With r²SCAN+rVV10, we obtain for a slab model of the monoclinic Hf0.5Zr0.5O2 (-111) surface (P21/c, free-standing, 6 cation layers) (Hf and Zr in alternate planes, with 2 H2O taken up on each face, doped with 2 Gd for Hf and 1 O vacancy per 44 Å² cell, dopants in the middle layers) (remark: not checked against measurements) a solution energy (taking up bixbyite Gd2O3 and giving off monoclinic HfO2) of 0.728 eV per Gd.

With r²SCAN+rVV10, we obtain for a slab model of the antipolar orthorhombic Pbca HfO2 (001) surface (free-standing, 6 cation layers) (bare slab, Gd-doped in the central layers, 2 Hf replaced and 1 O removed per 52 Å² cell, indexed to a 10.0 × 5.2 × 5.0 Å cell) (remark: not checked against measurements; includes a rearrangement of a face) a solution energy (taking up bixbyite Gd2O3 and giving off monoclinic HfO2) of 0.412 eV per Gd and a magnitude of the change on doping in the vacuum-level step of 1.14 eV.

Calculations on a slab model of the monoclinic ZrO2 (001) surface (P21/c, free-standing, 6 cation layers) (2×1 cell, bare, 2 Gd on Zr sites and 1 O vacancy per 54 Å² cell, dopants in the outermost cation layer) with r²SCAN on r²SCAN+rVV10 geometries (remark: not checked against measurements) yield a solution energy (taking up bixbyite Gd2O3 and giving off monoclinic ZrO2) of -0.072 eV per Gd and a change on doping in the vacuum-level step (face near the dopants minus far face) of -1.23 eV.